Within r2SCAN+rVV10, CrSeS (P-3m1) is found to have a maximum sphere-projected spin moment of 1.90 μ_B. SrLa2F8 (Cm) was studied in r²SCAN, where its mean Bader charge on strontium atoms equals 1.75 e, its mean Bader charge on lanthanum atoms equals 2.37 e and its mean Bader charge on fluorine atoms equals -0.81 e. Within r2SCAN+rVV10, Ba3AsN (C2/m) is found to have a bulk modulus B of 29.3 GPa. Within r²SCAN, Y2InSbO7 (Imma) is found to have a 4d-projected electron count per Y site in the occupied bands of 1.1, a mean energy of the filled yttrium 4d states measured from the valence band edge of -2.85 eV, a 5s-projected electron count per In site in the occupied bands of 0.5, a mean energy of the filled indium 5s states measured from the valence band edge of -4.86 eV, a 5p-projected electron count per In site in the occupied bands of 0.7 and a mean energy of the filled indium 5p states measured from the valence band edge of -3.31 eV.